First-principles data

compound; case; functional; remark; ML thickness (top atom of uncoated substrate to top atom of film, leaving out H) [angstrom]
bare (111)-oriented platinum surface; ordered monolayer of the thiol C12H23F3S (R-SH → RS* + ½ H2, R = 12,12,12-trifluorododecyl), coverage 4.28 molecules nm⁻², 2 per surface cell; rev-vdW-DF2; this kind of calculation missed its lab check; 14.6